Simulation summary

1. (110) CuAuSn surface (space group F-43m), 10.7 Å thick film: HSEsol computed band gap 0.0 eV
2. (110) fluorite-type PtSn2 surface, 4.6 Å thick film: DFT-LDA mean density of states in a window of roughly ±0.2 eV centred on EF 0.688 states/eV per atom
3. Ta3W (space group P4/mmm), Mo substituting for W, 1 in 8: r2SCAN meta-GGA substitutional energy -0.2 eV
4. CrPt2Ni (space group I-4m2): AM05 mean density of states in a window of roughly ±0.4 eV centred on EF 1.230 states/eV per atom, largest single-site spin moment (m_max) 2.230 μ_B
5. manganese hexafluorotitanate (MnTiF6) (space group Fm-3m), point defect O_F, 1 out of 24: GGA-PBEsol net spin magnetic moment per cell 19 μ_B, largest single-site spin moment (m_max) 4.262 μ_B
6. (110) Ir2O2F3 surface (space group C2/c), 8.7 Å thick film: HSE06 hybrid DFT (remark: doubtful) computed minimum direct band gap 0.327 eV
7. BaN3Cl (space group P21/m), P substituting for N (3-fold site), 1 in 18: DFT-LDA (remark: doubtful: it includes the strain energy of another functional's geometry) substitutional energy 1.4 eV
8. Pd4AuIn (space group C2/m): HSE06 hybrid DFT computed band gap 0.0 eV
9. rubidium hydrosulfide (RbHS) (space group Cmcm), point defect S_i^0, 24-atom host supercell: GGA-PBEsol computed width of the largest electronic gap close to EF 2.535 eV, computed energy separation between the highest filled and lowest empty states 2.535 eV
10. Rb3NiO2 (space group P4_2/mnm), point defect Co_Ni, 1 out of 4: r2SCAN meta-GGA net spin magnetic moment per cell 5 μ_B, largest single-site spin moment (m_max) 1.748 μ_B
11. AlSbSe4 (space group C2/m), point defect V_Se^0 (next to 2 Al and 1 Sb), 36-atom host supercell: HSE06+D3(BJ) mean density of states in a window of roughly ±0.4 eV centred on EF 0.219 states/eV per atom
12. CaLa2Cu4Si4 (space group Immm), neutral La-on-Cu antisite (4-fold site), 33-atom cell, from the pure elements: DFT-LDA (remark: doubtful: it includes the strain energy of another functional's geometry) E_form 2.1 eV